DFT results

With r2SCAN+rVV10, we obtain for Te₂TlY (R-3m) a magnetization M of 0.00 μB/atom.
Calculations on Cr₃FeS₆ (R-3) with r²SCAN yield a magnetization M of 0.40 μB/atom.
With GGA-PBE, we obtain for LuNO₅Ta₂ (C2) a magnetization M of 0.00 μB/atom.
With r²SCAN, we obtain for BaPbCu2O4 (I4mm) a magnetization M of 0.00 μB/atom.
With r2SCAN+rVV10, we obtain for CuNaO (P4/mmm) a magnetization M of 0.00 μB/atom.
Calculations on Li4MnSn2O7 (C2/c) with r2SCAN+U yield a magnetization M of 0.00 μB/atom.
Calculations on Lu₂NiSb₄ (P-4m2) with r²SCAN yield a magnetization M of 0.00 μB/atom.
Calculations on BN (P6₃/mmc) with GGA-PBE yield a magnetization M of 0.00 μB/atom.